Formula & Symmetry & Theory & Result \\
\hline
monoclinic BaMg$_3$TiN$_4$ & Cm, No. 8 & r2SCANh, of the electrons alone, at long wavelengths & optical birefringence 0.070; real part of the refractive index 2.358 \\
monoclinic Sc$_3$In$_2$Te$_6$ & C2/m, No. 12 & r2SCAN+rVV10 & shear elastic modulus 23 GPa; Young's modulus (Y) 58 GPa \\